DFT results

[HSE] rutile stannic oxide in P4₂/mnm, #136, O-site N paired with Sn-site Zn, lowest-energy configuration for each charge state (remark: the supercell may bias an open shell's anisotropy; not checked against measurements): gradient of formation energy against tensile biaxial strain, (001) plane, charge +2, p-type limit (E_F at VBM) = -109 meV/%, dE_f/dε for uniaxial stress ∥ [100] (ε > 0 in tension, q = +2, E_F = E_VBM, min. over orientations) = -37 meV/%, formation energy change per unit tensile strain under [100] uniaxial stress, highest value over orientations, q = +2, E_F at the valence band maximum = -8 meV/%
[HSE] monoclinic HfO2 in P21/c, S on O's site next to a vacancy of Hf, in its lowest form at each charge (remark: not checked against measurements): gradient of formation energy against tensile biaxial strain, (001) plane, charge -4, p-type limit (E_F at VBM) = -350 meV/%, formation energy change per unit tensile strain under [100] uniaxial stress, q = -4, E_F at the valence band maximum = -170 meV/%
[HSE] alpha-Al2O3 in R-3c, Mg on Al's site next to Zn on Al's site, in its lowest form at each charge (remark: the supercell may bias an open shell's anisotropy; not checked against measurements): gradient of formation energy against tensile biaxial strain, (001) plane, charge +1, p-type limit (E_F at VBM) = -210 meV/%, dE_f/dε for uniaxial stress ∥ [100] (ε > 0 in tension, q = +1, E_F = E_VBM, min. over orientations) = -88 meV/%, formation energy change per unit tensile strain under [100] uniaxial stress, highest value over orientations, q = +1, E_F at the valence band maximum = -58 meV/%